formula  symmetry  system  theory  remark  result  lab value
NiSiP2  P-4m2  biaxially strained by +0.5% in the (001) plane  GGA-PBEsol  -  calculated band-gap energy 0.0 eV  -
AlAs (aluminum arsenide)  I4/mmm  -  WC  doubtful: it includes the strain energy of another functional's geometry  E_form -0.3 eV atom⁻¹  AlAs (F-43m): formation enthalpy -27.8 kcal/mol (298 K)
RuCoNi2Si8  R-3m  under 3 GPa  GGA-PBEsol  -  volume 13 A^3/atom  -
Hf4InC3  P63/mmc  -  TPSS  -  volume 15 A^3/atom  -
Rb2SrCdSb2  P-4m2  -  r²SCAN  -  effective mass of electrons 0.13 m₀  -
Cd3N2  R-3c  -  GGA-PBEsol  -  average DOS within approximately ±0.2 eV of the Fermi level 0.119 states/eV per atom  -
Ti2AlSi2  Immm  -  r²SCAN  -  calculated density 3.981 g/cm^3; average nearest-neighbor distance 2.472 Å; a 3.814 Å; unit cell dimension b 5.362 Å; unit-cell parameter c 7.296 Å; average of the 15 shortest interatomic distances from the Ti site 2.954 Å  -
BaSnO3 (barium tin oxide)  R-3  -  GGA-PBEsol  -  bulk modulus B 101 GPa  BaSnO3 (cubic, Pm-3m): bulk modulus 145.87 GPa (ceramic, 298 K, about 95% dense, derived from measured E and G)
Au3Zn8  C2/m  -  GGA-PBEsol  -  a 8.702 Å; unit cell dimension b 3.841 Å; unit-cell parameter c 9.918 Å; calculated density 11.52 g/cm^3; average nearest-neighbor distance 2.700 Å; cell angle beta (conventional cell) 104.4 °  -
Ca5MgTe5S  Cm  biaxially strained by -0.75% in the (100) plane  GGA-PBEsol  -  harmonic mean of the directional hole effective masses 0.361 m₀; energy difference ΔE with respect to the unstrained lattice 0.880 meV/atom; average of the two in-plane principal stresses (tension taken as positive) -0.589 GPa  -
CaLuCuS3  Cmcm  at the lattice parameters of CaScCuS3  r²SCAN  -  calculated lowest direct bandgap 1.736 eV  -
CsCuSe  P6_3/mmc  -  GGA-PBEsol  without LO-TO splitting  ω_max(Γ) 189 cm^-1  -
SrPbSn2O6  I-42m  -  r²SCAN  -  volume 13 A^3/atom  -
Ba2Ag4CuGe3  P-4m2  -  PET-MAD-S 1.6 (machine-learned potential)  -  Hill-averaged shear modulus GH 19.48 GPa; VRH-averaged elastic modulus E 52.87 GPa; C11 101.7 GPa; C12 29.70 GPa; C13 51.14 GPa; C33 87.72 GPa  -
CdAsP  C2  -  r²SCAN  -  a 7.379 Å; unit cell dimension b 5.695 Å; unit-cell parameter c 6.426 Å; calculated density 5.617 g/cm^3; average nearest-neighbor distance 2.500 Å; cell angle beta (conventional cell) 107.1 °  -
C14H24Pb2  C2/m  -  M05-2X  -  calculated band-gap energy 8.1 eV  -
Cu5Co2Ni5  C2/m  -  r²SCAN  -  E_form 0.1 eV atom⁻¹  -
Pb4GeTe5  I4  -  r²SCAN  doubtful  harmonic mean of the directional hole effective masses 0.191 m₀  -
Sc8Au6InSn  C2/m  -  GGA-PBEsol  -  volume 20 A^3/atom  -
ZrGeSi4N8  I-4  -  HSE  -  calculated lowest direct bandgap 4.013 eV  -
SrOsF6  R-3  -  HSE  doubtful  effective mass of electrons 7.39 m₀  -
NiAs-type TiTe  P63/mmc  at 4.5 GPa  GGA-PBEsol  -  average DOS within approximately ±0.2 eV of the Fermi level 0.558 states/eV per atom; Fermi velocity averaged over the Fermi surface 2.210 10⁵ m/s  -
LiAgIn2Se4  I-4  +2% biaxial strain in the (100) plane  PBE0  -  calculated band-gap energy 2.3 eV  -
orthorhombic silver aluminum oxide  -  biaxially strained by +0.5% in the (001) plane  r²SCAN  -  distance from O to its farthest first-shell neighbor 1.765 Å; strain along the (001) plane normal -0.567 %  -
Mg2As2O7 (magnesium pyroarsenate)  C2/m  at the lattice parameters of Mg2Ta2O7  DD-r2SCANH  -  calculated lowest direct bandgap 6.043 eV; median optical transition energy 13.38 eV  -
C4H20B4Cl2N2O6  P-1  -  PET-OMat-S+D3(BJ) (machine-learned potential)  -  volume 10 A^3/atom  -
MgGa2Te4  I422  -  GGA-PBEsol  -  average DOS within approximately ±0.2 eV of the Fermi level 0.103 states/eV per atom  -
CrFe5Pd2  I4/mmm  -  PET-OMat-S (machine-learned potential)  without LO-TO splitting  ω_max(Γ) 251 cm^-1  -
Mn2FeCo  Amm2  +1% (001) biaxial strain, out-of-plane dimension fixed  r²SCAN  -  average nearest-neighbor distance 2.346 Å; shortest Co–neighbor distance in the first coordination shell 2.322 Å; distance from Co to its farthest first-shell neighbor 2.510 Å  -
VHf2SSe5  Cm  -  r²SCAN  -  average DOS within approximately ±0.2 eV of the Fermi level 0.387 states/eV per atom; spin polarisation near the Fermi level 67.31 %; highest spin magnetic moment among all atomic sites 1.457 μ_B  -
HfSnO4  Cmmm  -  GGA-PBEsol  -  volume 12 A^3/atom  -
ZrPtS3Se  Pm  -  G0W0+BSE  -  median optical transition energy 4.288 eV  -